First-principles data

* amorphous In-Ga-Zn-O (In:Ga:Zn = 1:1:4), O atom (bonded to 1 In, 1 Ga and 2 Zn; 2.67 Å from the defect) at interstitial H (charge +1; as a hydroxyl; nearest metals Zn at 2.4 Å, Ga at 2.5 Å, Zn at 2.7 Å, Zn at 2.7 Å and Zn at 2.7 Å): LAK on r2SCAN geometries (remark: such values missed their lab check; a learned potential made the glass; includes a lasting rearrangement of the glass) oxygen-17 quadrupolar coupling C_Q 3.29 MHz
* wurtzite Al0.67Sc0.33N with 8.33% Y on the cation sublattice, (0001) film at -1% biaxial strain, one quasi-random Al28Sc16Y4N48 cell: r2SCAN (remark: not checked against measurements) ε_11^S (static, ⊥ c) 10.04, ε_zz (static, z ∥ c) at constant strain 13.27
* amorphous Si3N4 surface with 4.3 NH2 nm⁻² and 4.3 NH nm⁻², bis(2,4-dimethylpentadienyl)ruthenium adsorbed on a full inhibitor layer of acetic acid (bound by AcOH + NH2* → C2H3O2* + NH3; 4.3 per nm²), 1.16 nm² cell: r2SCAN+rVV10 (remark: not checked against measurements; one patch of a glass that a learned potential made; the slab has a lower form) ΔE_ads for the molecularly adsorbed state (negative = stable) -0.81 eV
* self-trapped holes (a peroxide at charge +2) in amorphous Ga-Zn oxide (Ga:Zn = 5:1), on atoms within a few Å of an O site at the top of the valence band, originally bonded to Ga at 1.90 Å, Ga at 1.90 Å, Zn at 2.07 Å, Ga at 2.29 Å: HISS (remark: a learned potential made the glass; not checked against measurements, and a related check on crystals missed; a single hole may be bound too weakly; one site in one model) effective correlation energy U -1.10 eV